First-principles data

Crystal  Symmetry  System  Theory  Volume per atom [Å3/atom]
Sc2CI2  P-3m1  -0.5% biaxial strain in the (0001) plane  HSE06+D3  23